bare tungsten(110), Mo(CO)6 adsorbed on a full inhibitor layer of benzotriazole (bound by benzotriazole → C6H5N3*; 2.0 per nm²), less one molecule per cell,, 1.48 nm² periodic slab model by r²SCAN+rVV10 => closest approach of the molecule's O to any surface W atom 2.25 angstrom, precursor Mo height relative to the top of the undisturbed layer (highest heavy atom) 3.0 angstrom, q_Bader of the adsorbed molecule -0.17 e